Computed values

ordered Na0.5Li0.5TaO3 in R32 / MACE-MPA-0 (machine-learned potential) (remark: without LO-TO splitting) / maximum zone-center phonon frequency (no LO-TO splitting) 919 cm⁻¹
Sn2Cd3Pt3 in Pm / MACE-MPA-0 (machine-learned potential) (remark: doubtful: it relaxed to a cell whose proportions differ from the given one's by over 8%; without LO-TO splitting) / maximum zone-center phonon frequency (no LO-TO splitting) 170 cm⁻¹
WO3 in P-421m, +1% uniaxial strain along [110] / MACE-MPA-0 (machine-learned potential) (remark: without LO-TO splitting) / maximum zone-center phonon frequency (no LO-TO splitting) 970 cm⁻¹
Zr3Sn3N8 in Imm2 / MACE-MPA-0 (machine-learned potential) (remark: without LO-TO splitting) / maximum zone-center phonon frequency (no LO-TO splitting) 637 cm⁻¹